formula, case, theory, d_min(Li) at the lowest-energy domain-wall site [Å], AIM charge of Li (Bader partitioning) at its optimal site at the domain wall [e], shortest Li bond length in the preferred domain [Å], "net atomic charge of Li from Bader analysis, preferred domain [e]"
Li in place of Zn at the 180° domain wall on (11-20) in wurtzite ZnO, "the armchair inversion boundary, charge -1, one defect per 116 Å² of wall", r2SCAN+rVV10, 1.91, 0.89, 1.96, 0.89